DFT results

KYO2 (P63/mmc), (11-20) surface, 6.9 Å film by DFT-LDA (remark: doubtful: it includes the strain energy of another functional's geometry) -> surface energy 1.20 J/m2
NaO₃ (Imm2) by TM -> density of states N(E) averaged over approximately E_F ± 0.2 eV 0.340 states/eV per atom, average Fermi velocity 2.214 10⁵ m/s
Ge₃Si₁₁C₂ (P1) by r²SCAN -> lattice parameter a 3.655 Å, lattice constant b 6.386 Å, lattice constant c 12.71 Å
PrSn₃, thin (111)-oriented layer, ~8 Å thick by DFT-LDA (remark: doubtful) -> density of states N(E) averaged over approximately E_F ± 0.2 eV 3.236 states/eV per atom
LiHg₂GaTe₄ (I4̄2m) by HSE -> heat of formation -0.51 eV/atom
Ga₂SnBi₂ (I4/mmm), antimony-on-bismuth substitution, 1 in every 10 substituted by GGA-PBEsol -> lattice parameter a 3.828 Å, lattice constant c 17.32 Å, average nearest-neighbor distance at the 13-coordinate dopant site 3.415 Å, volume change per atom -0.603 %
RhPt8Al2 (C2/m), (001) surface, 11.8 Å film by HSEsol -> work function 4.92 eV
ZrTaRu, thin (110)-oriented layer, t ≈ 11 Å, outermost Ru atoms replaced with Co by HSE12s -> work function 3.92 eV